First-principles data

* trigonal Ba3CaRh2O9 (space group P-3m1, no. 164), rhodium-site nickel, 1 of 4 replaced: DFT (PBEsol) spin polarisation near the Fermi level -15.11 %
* VRu4Ge3 (space group I4/mmm): DFT (r2SCAN) (remark: doubtful) spin polarisation near the Fermi level 60.14 %
* HfTiV2Se8, neutral Se vacancy (next to 2 Hf and 1 V) in a sheet, 36-atom cell: DFT (PBEsol) (remark: doubtful: the cells may be in different spin or electronic states, so their differences needn't come from the stated change) spin polarisation near the Fermi level 11.46 %, net spin moment of the cell 3.378 μB
* tetragonal FePt2Ni(100) (space group I-4m2, no. 119), 5.6 Å slab: DFT (LDA) (remark: doubtful) spin polarisation near the Fermi level -46.92 %
* orthorhombic NbCo3 (space group Pmmn, no. 59): DFT (PBEsol) (remark: doubtful) spin polarisation near the Fermi level -18.30 %
* VPt2S4Te2 (space group C2/m), sheet, 2 layers: HSE06+D3(BJ) (remark: doubtful) spin polarisation near the Fermi level 71.85 %
* orthorhombic ErCrO3(100), 5.5 Å slab: DFT (PBEsol) (remark: doubtful: differences from other cells or methods may come from unequal k-meshes, smearings or other settings) spin polarisation near the Fermi level -55.85 %
* trigonal CoCu2Al3(11-20) (space group P3m1, no. 156), 6.8 Å slab: r2SCAN+rVV10 (remark: doubtful) spin polarisation near the Fermi level -8.38 %
* Sc2Ni9Ga (space group P4/mmm), Cu substituting for Ni (site 3 of 4), 1 in 36: DFT (PBEsol) spin polarisation near the Fermi level -20.32 %
* tetragonal Mn2FeCo(100) (space group I-4m2, no. 119), 3.5 Å slab: DFT (PBEsol) spin polarisation near the Fermi level -13.21 %
* trigonal NiCu3Al2 (space group P3m1, no. 156), aluminum-site silicon (site 3 of 4), 25% Si-doped: DFT (PBEsol) spin polarisation near the Fermi level -9.03 %, largest spin moment on one atom 0.288 μB
* K2VBr6, (111) thin film, about 12 Å thick, orientation given in the ordered crystal's axes, with cesium in place of the outermost potassium: DFT (r2SCAN) spin polarisation near the Fermi level 99.97 %, largest spin moment on one atom 1.167 μB